Simulation summary

r2SCAN+rVV10 gives an O atom (in C5H7O2; bonded to C, and to Hf of the surface; one of 2 alike) of reacted acetylacetone (enol) (split into C5H7O2 (on Hf) and H (on O)) on bare a-HfO2 (adsorption density 0.84 nm⁻²) (remark: one small patch, and a learned potential made the glass; other products may be lower) a bond length O-C of 1.27 Å, a bond length O-Hf (to the surface) of 2.10 Å and a height above the adsorbate-free surface's top heavy atom of 0.2 Å.